amorphous HfO2 with 6.7 OH per nm², surface Hf atom (bonded to 6 O, and to O of the adsorbate; 3.2 Å below the adsorbate-free surface's top heavy atom) beside intact adsorbed EtCOOH, coverage 0.84 per nm² | r2SCAN on r2SCAN+rVV10 geometries (remark: one small patch, and a learned potential made the glass) | Bader charge of Hf (ground state) 2.64 e | Bader charge of Hf (with the core hole, counting its charge) 2.79 e
SiO2(101) (α-cristobalite, single SiOH: 4.9 nm⁻²), Hf atom (in C8H12HfNO2; bonded to N, 2 O and 5 C, and to O of the surface) of the adsorbed product of the step O-Hf(C5H5)(NMe2)2* + HCOOH → O-Hf(C5H5)(NMe2)(O2CH)* + HNMe2 (earlier: HfCp(NMe2)3 binds at O-H and loses NMe2 as HNMe2), areal coverage of 0.61 per square nanometer | r2SCAN on r2SCAN+rVV10 geometries (remark: the product may have lower forms) | Bader charge of Hf (ground state) 2.40 e | Bader charge of Hf (with the core hole, counting its charge) 2.40 e | adsorbate's gain of Bader electrons with the core hole (which overstates the charge transfer) 0.18